First-principles data

NiAlTaO6 (P2/c) was studied in r2SCAN+U, where its atomic volume equals 10.0 Å^3/atom. InAlSn (P3) was studied in r²SCAN, where its density equals 5.39 g/cm³, its atomisation energy per atom equals 3.05 eV atom⁻¹ and its density of states at the Fermi level equals 0.29 per eV per atom.